First-principles data

B3LYP-D4/C-PCM with 12 explicit outer waters predicts that aqueous-phase [VO(C₆H₅O₇)(OH)(H₂O)]− (octahedral, singlet, ligand bound by 1 alcohol O and 2 carboxyl O, protonated at carboxyl O; ligand, in any protonation state: citrate) has an average vanadium–alcohol O bond length of 1.816 Å, an average V–O bond distance for coordinated carboxy groups of 2.156 Å, an average V–O(oxo) bond length of 1.581 Å, a mean V–O(hydroxo) distance of 1.800 Å, an average V–O distance to the coordinated water molecules of 2.059 Å and a total number of HBs donated to the outer solvating waters of 3.